{"compound": "TiNbGe4", "space_group": "F222, no. 22", "system": "(110) facet, 6.5 Å thin film", "method": "PBEsol", "surface energy [J/m2]": 1.61}
{"compound": "ordered AlP0.6As0.4", "space_group": "R3m, no. 160", "system": "(11-20) facet, 5.9 Å thin film", "method": "PBE+D3(BJ)", "remark": "doubtful: it includes the strain energy of another functional's geometry", "surface energy [J/m2]": 1.09}